{"formula": "clean (100) surface of TiN", "case": "tris(methylcyclopentadienyl)yttrium adsorbed, 1.16 nm² cell", "xc": "transition-state theory on rev-vdW-DF2//r2SCAN+rVV10", "remark": "not checked against measurements", "Arrhenius activation energy for molecular desorption (250 °C) [eV]": 0.83, "log10 of the first-order rate constant for molecular desorption in s⁻¹ at 150 °C": 8.0, "log10 of the first-order rate constant for molecular desorption in s⁻¹ at 250 °C": 10.0, "log10 of the first-order rate constant for molecular desorption in s⁻¹ at 350 °C": 11.2, "log10 of the first-order rate constant for molecular desorption in s⁻¹ at 450 °C": 12.1}
{"formula": "bare Ru(10-10) slab", "case": "HfCl4 adsorbed on a full inhibitor layer of aniline (bound by aniline → C6H6N* + ½ H2; 3.3 per nm²), less one molecule per cell,, 0.92 nm² cell", "xc": "transition-state theory on r2SCAN+rVV10", "remark": "not checked against measurements; r2SCAN+rVV10's magnetism here may be an artefact; with estimated vibrations", "Arrhenius activation energy for molecular desorption (250 °C) [eV]": 1.66, "log10 A (s⁻¹), molecular desorption, 250 °C": 17.9, "log10 of the first-order rate constant for molecular desorption in s⁻¹ at 150 °C": -1.9, "log10 of the first-order rate constant for molecular desorption in s⁻¹ at 250 °C": 1.9, "log10 of the first-order rate constant for molecular desorption in s⁻¹ at 350 °C": 4.4}